First-principles data

With PBEsol on HSE06 geometries, we obtain for interstitial Zn in elemental silicon-I (charge state +1, total spin 1/2, approximate point group Td (-43m)) (remark: probably depends on the cell's size) a net unpaired spin on all silicon atoms combined of 0.84 electrons and a net unpaired spin on all zinc atoms combined of 0.16 electrons.